WPSe5 in C2/c; r²SCAN; mean distance from the Se site to its first shell of neighbours: 2.322 Å
CuAgSe3 in C2; r²SCAN; mean distance from the Se site to its first shell of neighbours: 2.514 Å